ZnTe (F-43m), vacancy of Te next to a vacancy of Zn, in its lowest form at each charge | DFT-r2SCAN (remark: not checked against measurements) | relaxation volume in charge state 0 3.0 Å^3 | slope of the defect formation energy versus biaxial strain in the (001) plane (tensile positive) for charge state 0 -8 meV/% | strain derivative of the defect formation energy for uniaxial stress along [110] (tensile strain positive), charge state 0, minimum over defect orientations -12 meV/% | maximum ∂E_form/∂ε over orientations, uniaxial tension along [110] with lateral relaxation, charge state 0 4 meV/%
α-Al2O3 (R-3c), N on O's site next to Si on Al's site, in its lowest form at each charge | DD-r²SCAN (remark: not checked against measurements) | relaxation volume at charge -2, Fermi level at the top of the valence band 12.1 Å^3 | relaxation volume in charge state -2 with the Fermi level at the conduction band minimum -4.0 Å^3 | gradient of formation energy against tensile biaxial strain, (001) plane, charge -2, p-type limit (EF at VBM) -557 meV/% | dE_f/dε for uniaxial stress ∥ [100] (ε > 0 in tension, q = -2, EF = E_VBM, min. over orientations) -207 meV/% | upper limit over orientations of the formation energy vs. tensile strain slope, uniaxial stress along [100], charge -2, Fermi energy at the valence band edge -184 meV/%
c-BN, pair made of substitutional magnesium on the boron site and substitutional magnesium on the boron site, in its lowest form at each charge | DD-r²SCAN (remark: the pair may not be bound; not checked against measurements) | relaxation volume at charge -2, Fermi level at the top of the valence band 20.7 Å^3 | relaxation volume in charge state -2 with the Fermi level at the conduction band minimum 19.5 Å^3 | minimum dE_f/dε over defect orientations for biaxial tensile strain in the (001) plane, q = -2, EF at the VBM -867 meV/% | largest (most positive) strain derivative of the formation energy among defect orientations, (001) biaxial tension, charge state -2, Fermi level at the valence band maximum -767 meV/% | dE_f/dε for uniaxial stress ∥ [110] (ε > 0 in tension, q = -2, EF = E_VBM, min. over orientations) -440 meV/% | upper limit over orientations of the formation energy vs. tensile strain slope, uniaxial stress along [110], charge -2, Fermi energy at the valence band edge -334 meV/%
AlRu (Pm-3m, cubic), pair made of a vacancy on the ruthenium sublattice and the nitrogen interstitial | DFT-r2SCAN | ΔV_rel, 216-site supercell 5.6 Å^3 | shortest defect–Al distance 1.82 Å | N defect to vacant-site-center distance 2.16 Å | Q_Bader(N), defect atom -1.74 e
monoclinic ZrO2 (P2_1/c, monoclinic), pair made of substitutional silicon on the zirconium site and substitutional calcium on the zirconium site, in its lowest form at each charge | DFT-r2SCAN (remark: not checked against measurements) | relaxation volume at charge -2, Fermi level at the top of the valence band 11.2 Å^3 | relaxation volume in charge state -2 with the Fermi level at the conduction band minimum 10.9 Å^3 | gradient of formation energy against tensile biaxial strain, (001) plane, charge -2, p-type limit (EF at VBM) -108 meV/% | ∂E_form/∂ε for [100] uniaxial loading with free lateral relaxation, tensile strain positive, charge -2, Fermi energy at the VBM -186 meV/%
HfSiO4 (I41/amd), Al on Si's site next to B on Si's site, in its lowest form at each charge | DFT-HSE06 (remark: the pair may not be bound; not checked against measurements) | relaxation volume at charge -2, Fermi level at the top of the valence band -0.7 Å^3 | relaxation volume in charge state -2 with the Fermi level at the conduction band minimum -8.5 Å^3 | gradient of formation energy against tensile biaxial strain, (001) plane, charge -2, p-type limit (EF at VBM) 42 meV/% | dE_f/dε for uniaxial stress ∥ [100] (ε > 0 in tension, q = -2, EF = E_VBM, min. over orientations) 19 meV/% | upper limit over orientations of the formation energy vs. tensile strain slope, uniaxial stress along [100], charge -2, Fermi energy at the valence band edge 21 meV/%
TaSi2 (P6_222, hexagonal), B bound to the Si vacancy, B next to 7 Si and 5 Ta | DFT-r2SCAN (remark: rough, from a coarse k-mesh) | Ω_rel -5.5 Å^3
MgO, pair made of substitutional nitrogen on the oxygen site and substitutional nitrogen on the oxygen site, in its lowest form at each charge | DD-r²SCAN (remark: not checked against measurements) | relaxation volume at charge +3, Fermi level at the top of the valence band 21.4 Å^3 | relaxation volume in charge state +3 with the Fermi level at the conduction band minimum 52.5 Å^3
alpha-quartz SiO2 (P3_221, trigonal), pair made of substitutional sulfur on the oxygen site and substitutional carbon on the silicon site, in its lowest form at each charge | DFT-HSE06 (remark: not checked against measurements) | relaxation volume at charge +1, Fermi level at the top of the valence band -5.8 Å^3 | relaxation volume in charge state +1 with the Fermi level at the conduction band minimum 11.0 Å^3
ZnO, substitutional rhodium on the zinc site, in its lowest form at each charge | DFT-HSE06 (remark: not checked against measurements) | relaxation volume in charge state 0 5.6 Å^3 | slope of the defect formation energy versus biaxial strain in the (001) plane (tensile positive) for charge state 0 -56 meV/% | ∂E_form/∂ε for [100] uniaxial loading with free lateral relaxation, tensile strain positive, charge 0 -16 meV/%
HfZrO4 (Pc), Sr on Hf's site next to Ta on Hf's site, an ordered alloy, in its lowest form at each charge | DFT-r2SCAN (remark: not checked against measurements) | relaxation volume at charge -1, Fermi level at the top of the valence band 11.0 Å^3 | relaxation volume in charge state -1 with the Fermi level at the conduction band minimum 8.9 Å^3 | gradient of formation energy against tensile biaxial strain, (001) plane, charge -1, p-type limit (EF at VBM) -187 meV/% | ∂E_form/∂ε for [100] uniaxial loading with free lateral relaxation, tensile strain positive, charge -1, Fermi energy at the VBM -35 meV/%
cubic Sc2O3 (Ia-3), Al on Sc's site next to N on O's site, in its lowest form at each charge | DD-r²SCAN (remark: not checked against measurements) | relaxation volume at charge +2, Fermi level at the top of the valence band -0.8 Å^3 | relaxation volume in charge state +2 with the Fermi level at the conduction band minimum 1.8 Å^3
beta-Ga2O3 (C2/m, monoclinic), pair made of substitutional magnesium on the gallium site and substitutional chlorine on the oxygen site, in its lowest form at each charge | DD-r²SCAN (remark: not checked against measurements) | relaxation volume at charge +1, Fermi level at the top of the valence band 13.4 Å^3 | relaxation volume in charge state +1 with the Fermi level at the conduction band minimum 20.6 Å^3
MoSi2 (I4/mmm, tetragonal), diffusion of interstitial chlorine, on the way Cl takes a site of Si and pushes that atom out, at the highest saddle for diffusion in three dimensions, Cl next to 4 Si and 2 Mo, host Si displaced off the lattice sites | DFT-r2SCAN (remark: rough, from a coarse k-mesh) | Ω_rel 26.2 Å^3
Pd (Fm-3m, cubic), diffusion of interstitial phosphorus, at the highest saddle for diffusion in three dimensions, P next to 6 Pd | DFT-r2SCAN (remark: run without spin, though r2SCAN would give the crystal moments; rough, from a coarse k-mesh) | Ω_rel 22.2 Å^3
rhombohedral perovskite AlLaO3, pair made of a vacancy on the oxygen sublattice and substitutional calcium on the lanthanum site, in its lowest form at each charge | DD-r²SCAN (remark: rough, as the host's stress is far from linear; the pair may not be bound; not checked against measurements) | relaxation volume at charge -1, Fermi level at the top of the valence band -3.2 Å^3 | relaxation volume in charge state -1 with the Fermi level at the conduction band minimum -1.8 Å^3 | gradient of formation energy against tensile biaxial strain, (001) plane, charge -1, p-type limit (EF at VBM) 81 meV/% | dE_f/dε for uniaxial stress ∥ [100] (ε > 0 in tension, q = -1, EF = E_VBM, min. over orientations) -30 meV/% | upper limit over orientations of the formation energy vs. tensile strain slope, uniaxial stress along [100], charge -1, Fermi energy at the valence band edge 44 meV/%
monoclinic HfO2 (P2_1/c, monoclinic), pair made of substitutional zirconium on the hafnium site and substitutional fluorine on the oxygen site, in its lowest form at each charge | DFT-r2SCAN (remark: not checked against measurements) | relaxation volume at charge -1, Fermi level at the top of the valence band 5.9 Å^3 | relaxation volume in charge state -1 with the Fermi level at the conduction band minimum 5.0 Å^3 | gradient of formation energy against tensile biaxial strain, (001) plane, charge -1, p-type limit (EF at VBM) -98 meV/% | ∂E_form/∂ε for [100] uniaxial loading with free lateral relaxation, tensile strain positive, charge -1, Fermi energy at the VBM -91 meV/%
AlTa2C (P6_3/mmc, hexagonal), N bound to the Ta vacancy, N next to 3 Al and 1 Ta | DFT-r2SCAN (remark: rough, from a coarse k-mesh) | Ω_rel 3.2 Å^3
3C-SiC (F-43m), C on Si's site next to a vacancy of Si, in its lowest form at each charge | DD-r²SCAN (remark: the spin is unsure; not checked against measurements) | relaxation volume at charge -1, Fermi level at the top of the valence band -7.3 Å^3 | relaxation volume in charge state -1 with the Fermi level at the conduction band minimum -7.0 Å^3 | minimum dE_f/dε over defect orientations for biaxial tensile strain in the (001) plane, q = -1, EF at the VBM 90 meV/% | largest (most positive) strain derivative of the formation energy among defect orientations, (001) biaxial tension, charge state -1, Fermi level at the valence band maximum 171 meV/% | dE_f/dε for uniaxial stress ∥ [110] (ε > 0 in tension, q = -1, EF = E_VBM, min. over orientations) 20 meV/% | upper limit over orientations of the formation energy vs. tensile strain slope, uniaxial stress along [110], charge -1, Fermi energy at the valence band edge 102 meV/%
Si (P6_3/mmc, hexagonal), substitutional Hf on the Si site at the I3 (T2) (0001) stacking fault, charge 0 | r²SCAN (VASP) | V_rel (far from the fault) 4.9 Å^3
wurtzite AlN (P63mc), Ge on Al's site next to Mg on Al's site, in its lowest form at each charge | DFT-r2SCAN (remark: the pair may not be bound; not checked against measurements) | relaxation volume at charge -2, Fermi level at the top of the valence band 14.5 Å^3 | relaxation volume in charge state -2 with the Fermi level at the conduction band minimum 1.0 Å^3 | gradient of formation energy against tensile biaxial strain, (001) plane, charge -2, p-type limit (EF at VBM) -379 meV/% | dE_f/dε for uniaxial stress ∥ [100] (ε > 0 in tension, q = -2, EF = E_VBM, min. over orientations) -142 meV/% | upper limit over orientations of the formation energy vs. tensile strain slope, uniaxial stress along [100], charge -2, Fermi energy at the valence band edge -131 meV/%
cubic BAs, aluminum interstitial, in the lowest form on its migration path | DFT-HSE06 (remark: not checked against measurements) | relaxation volume at charge +3, Fermi level at the top of the valence band 16.5 Å^3 | relaxation volume in charge state +3 with the Fermi level at the conduction band minimum 13.3 Å^3
cubic Y2O3 (Ia-3), Bi on Y's site, in its lowest form at each charge | DFT-HSE06 (remark: not checked against measurements) | relaxation volume at charge +2, Fermi level at the top of the valence band -2.5 Å^3 | relaxation volume in charge state +2 with the Fermi level at the conduction band minimum 6.7 Å^3 | gradient of formation energy against tensile biaxial strain, (001) plane, charge +2, p-type limit (EF at VBM) 24 meV/% | dE_f/dε for uniaxial stress ∥ [110] (ε > 0 in tension, q = +2, EF = E_VBM, min. over orientations) -1 meV/% | upper limit over orientations of the formation energy vs. tensile strain slope, uniaxial stress along [110], charge +2, Fermi energy at the valence band edge 20 meV/%
rutile GeO2 (P42/mnm), interstitial Br, in the lowest form on its migration path | DFT-PBEsol (remark: a rival form or path lies close; not checked against measurements) | relaxation volume at charge -1, Fermi level at the top of the valence band 24.6 Å^3 | relaxation volume in charge state -1 with the Fermi level at the conduction band minimum 16.4 Å^3